[r2SCAN meta-GGA] amorphous In-Ga-Zn-O (In:Ga:Zn = 3:2:1), O atom (bonded to 2 In and 1 Ga; 3.40 Å from the defect) at an O vacancy (charge +2; the missing O was bonded to 2 In and 1 Ga; nearest metals In at 2.0 Å, In at 2.4 Å, Ga at 2.6 Å, Ga at 3.0 Å and Ga at 3.4 Å) (remark: such values missed their lab check; a learned potential made the glass): C_Q(¹⁷O) = 5.69 MHz, quadrupolar asymmetry parameter ηQ = 0.74